DFT results

alpha-aluminum oxide [R-3c], Cl-vacancy pair (Cl$_{\mathrm{O}}$–Vac$_{\mathrm{O}}$), charge 0, spin 1/2, about C1 symmetry, nucleus: O with 4 Al at 1.85 to 2.05 Å, 2.95 Å from the atom with the most spin by PBEsol on HSE06 geometries -> ¹⁷O isotropic hyperfine coupling constant -39.1 MHz, ¹⁷O axial hyperfine parameter b with A∥ = a + 2b -5.22 MHz, oxygen-17 quadrupole coupling constant (QCC) 2.54 MHz, N↑ − N↓ in the atom's Voronoi cell 0.041 electrons
α-quartz SiO2 [P3221], Sn on Si's site, charge -1, spin 1/2, about C1 symmetry, nucleus: O with 2 Si at 1.60 to 1.64 Å, 3.31 Å from the atom with the most spin by PBEsol on HSE06 geometries (remark: a lower, rearranged state exists) -> ¹⁷O isotropic hyperfine coupling constant -17.1 MHz, ¹⁷O axial hyperfine parameter b with A∥ = a + 2b -1.13 MHz, oxygen-17 quadrupole coupling constant (QCC) -5.25 MHz, N↑ − N↓ in the atom's Voronoi cell 0.027 electrons